* MgAl2Se4 (R-3m): r2SCAN+rVV10 volume 24.0 Å³ per atom
* GaN0.929As0.071 (P63mc), substitutionally disordered alloy: r²SCAN volume 12.0 Å³ per atom
* V0.5Ir0.5O2 (P42/mnm), substitutionally disordered alloy: r2SCAN+U volume 10.3 Å³ per atom
* Bi3IrO7 (P-1): r²SCAN volume 14.5 Å³ per atom
* CaMnCl6 (C2): r2SCAN+U+rVV10 volume 25.8 Å³ per atom
* YPd2In (Fm-3m): r²SCAN volume 19.2 Å³ per atom
* FeP3O11 (C2/c): r2SCAN+U volume 13.4 Å³ per atom
* LaV0.5As0.5O4 (P21/c), random alloy: r²SCAN volume 13.9 Å³ per atom
* Nb0.75V2.25B4 (Immm), substitutionally disordered alloy: r²SCAN volume 9.0 Å³ per atom
* LaCu0.25Rh0.75Ge2 (Cmcm), substitutionally disordered alloy: r²SCAN volume 20.5 Å³ per atom
* Sr1.476Ca1.524SnO (Pm-3m), substitutionally disordered alloy: r2SCAN+rVV10 volume 24.5 Å³ per atom
* SrV0.25Ge0.75O3 (Pm-3m), random alloy: r2SCAN+U volume 11.1 Å³ per atom